According to DFT (PBEsol), a neutral vacancy on the Ga sublattice (V_{Ga}) (site 3 of 3) in ordered Al0.5Ga1.5O3 [Cm] (30-atom cell) has an average outward breathing displacement of the defect's nearest neighbours of 0.093 angstrom and a largest displacement magnitude among host-lattice atoms of 0.204 angstrom.
According to DFT (PBE), a neutral vacancy on the Bi sublattice (V_{Bi}) in Bi2Pt3S2 [I2_13] (28-atom cell) has an average outward breathing displacement of the defect's nearest neighbours of 0.383 angstrom and a largest displacement magnitude among host-lattice atoms of 0.389 angstrom.
According to DFT (PBE), a neutral vacancy on the Te sublattice (V_{Te}) (site 1 of 4) in Sb2SeTe2 [P1] (30-atom cell) has an average outward breathing displacement of the defect's nearest neighbours of -0.146 angstrom and a largest displacement magnitude among host-lattice atoms of 0.536 angstrom.
At the DFT (PBE) level, a neutral vacancy on the Cu sublattice (V_{Cu}) in 2H-InCuO2 (32-atom cell) shows an average outward breathing displacement of the defect's nearest neighbours of 0.084 angstrom and a largest displacement magnitude among host-lattice atoms of 0.125 angstrom.